{"compound": "the reaction Rh(CH2CHCH2)* → Rh* + CH2CHCH2* on Al/Rh-terminated RhAl(110)", "method": "rev-vdW-DF2", "remark": "DFT didn't follow the whole path", "breaking Rh-C bond distance at the TS [Å]": 3.11, "transition-state imaginary-mode wavenumber with immobile slab atoms, sign dropped [cm-1]": 52, "net Bader charge of the adsorbate at the transition state [e]": -1.35, "zero-point energy correction to the forward activation energy [eV]": -0.08}
{"compound": "surface step Rh(CH2CHCH2)* + O* → Rh* + CH2CH(CH2)O* on a Rh(211) surface", "method": "rev-vdW-DF2", "breaking Rh-C bond distance at the TS [Å]": 3.59, "carbon-oxygen distance in the activated complex (bond being formed) [Å]": 1.83, "transition-state imaginary-mode wavenumber with immobile slab atoms, sign dropped [cm-1]": 446, "net Bader charge of the adsorbate at the transition state [e]": -0.70, "zero-point energy correction to the forward activation energy [eV]": 0.00}